Calculated properties

Crystal  Space group  Functional  Shear modulus [GPa]  Tensile modulus [GPa]  Poisson's coefficient ν  Mass per unit volume [g cm⁻³]  Modulus of hydrostatic compression [GPa]  Universal anisotropy index A^U  measured
cubic TaMnIrAl  F-43m, #216  DFT-r2SCAN  143  360  0.26  13.5  253  0.01  -
hexagonal Al3BC3  P63cm, #185  DFT-r2SCAN  66.8  176  0.32  2.66  159  2.8  Al3BC3 (phase not stated): shear modulus 64 GPa (ceramic), Young's modulus 163 GPa (ceramic), density 2.58 g/cm³ (ceramic), bulk modulus 123 GPa (ceramic)
orthorhombic Y4CTe3  Cmmm, #65  r2SCAN+rVV10  45.3  113  0.24  6.00  73.2  0.46  -
rhombohedral La6RhIr2Pd  R3, #146  DFT-r2SCAN  17.6  47.0  0.33  7.81  46.8  0.14  -